N3 Ta2 Ti1 (P-6m2), at 4 GPa by PBE => D(E) averaged from about 0.2 eV below to about 0.2 eV above EF 0.460 states/eV per atom